First-principles data

Compound & System & Method & Result \\
\hline
gaseous Nb(O)Me3 & name: trimethyloxoniobium & ωB97X-D3(BJ) & Nb–O distance 1.685 Å; central atom–ligand distance d(Nb–C) 2.149 Å; angle between two Nb–C bonds 111 deg; smallest carbon–niobium–oxygen angle 107 deg; θ$_{max}$(C–Nb–O) 108 deg \\
gaseous Nb(OEt)2 & name: diethoxoniobium & ωB97X-D3(BJ) & central atom–ligand distance d(Nb–O) 1.891 Å; angle between two Nb–O bonds 178 deg \\
gaseous NbOBr2⁺ & singlet, cation of: dibromooxoniobium & ωB97X-D3(BJ) & Nb–O distance 1.646 Å; central atom–ligand distance d(Nb–Br) 2.348 Å; angle between two Nb–Br bonds 110 deg; Br–Nb–O angle 107 deg \\
gas-phase formation of NbH(CH$_3$O)$_4$ and BH$_2$OCH$_3$ from Nb(CH$_3$O)$_5$ and BH$_3$ via ligand exchange & - & ωB97X-D3(BJ) & length of the reacting Nb–O bond in the first reactant 1.90 Å; Mayer bond order of the reacting Nb-O bond in the first reactant 0.96; Hirshfeld charge of Nb in the first reactant 1.00 e; internuclear distance of the reacting B–H bond in the second reactant 1.20 Å; B-H Mayer BO (reacting bond, reactant 2) 0.98; q(B) (Hirshfeld, second reactant) 0.18 e \\
gaseous Nb(OMe)2⁻ & triplet, anion of: dimethoxoniobium & ωB97X-D3(BJ) & central atom–ligand distance d(Nb–O) 1.914 Å; angle between two Nb–O bonds 180 deg \\
fourth transition state in the aqueous cleavage of the Nb-O bond of NbO(OH)2-ONbO(OH)2 (a cluster model of Nb2O5) by HF2⁻ & 3 further explicit waters, etchant at 1 mol/L, a path on which the metal first binds the new group; at this point: Nb-O breaks & B3LYP-D4/C-PCM & Nb–O distance to the leaving group 3.506 Å; imaginary frequency magnitude 40 1/cm \\
gaseous NbO2Cl⁻ & doublet, anion of: chlorodioxoniobium & ωB97X-D3(BJ) & central atom–ligand distance d(Nb–O) 1.743 Å; Nb–Cl distance 2.416 Å; Cl–Nb–O angle 119 deg; angle between two Nb–O bonds 112 deg \\
gaseous NbO & name: niobium monoxide & ωB97X-D3(BJ) & Nb–O distance 1.673 Å \\
protolytic ligand substitution of NbF$_5$(g) with CH$_3$CH(CH$_3$)OH(g) that produces Nb(CH$_3$CH(CH$_3$)O)F$_4$(g) and releases HF(g) & - & ωB97X-D3(BJ) & interatomic distance R(Nb-O) of the newly created bond in the first product 1.81 Å; BO_Mayer(Nb–O) of the new bond in product 1 1.12; Hirshfeld atomic charge of niobium in product 1 1.08 e; newly formed H–F bond distance in product 2 0.93 Å; Mayer bond order of the new H-F bond in the second product 0.97 \\
reaction of NbCl5 with H2O2 to form Nb(OOH)Cl4 and HCl in the gas phase & - & ωB97X-D3(BJ) & interatomic distance R(Nb-O) of the newly created bond in the first product 1.95 Å; BO_Mayer(Nb–O) of the new bond in product 1 1.31; Hirshfeld atomic charge of niobium in product 1 0.75 e; newly formed H–Cl bond distance in product 2 1.28 Å; Mayer bond order of the new H-Cl bond in the second product 0.99 \\
gaseous Nb(OH)⁻ & quartet, anion of: hydroxoniobium & ωB97X-D3(BJ) & Nb–O distance 1.954 Å \\
transition state 1 of the NbO(OH)2-ONbO(OH)2 + HF2⁻ reaction in water (Nb–O scission, cluster model of Nb2O5) & 3 further explicit waters, etchant at 1 mol/L, a path on which the metal first binds the new group; at this point: Nb-F forms and H transfer & B3LYP-D4/C-PCM & Nb–O distance to the leaving group 1.959 Å; imaginary frequency magnitude 95 1/cm; Nb-F distance (forming bond) 3.010 Å; attack angle relative to the bond to the leaving group 80 deg \\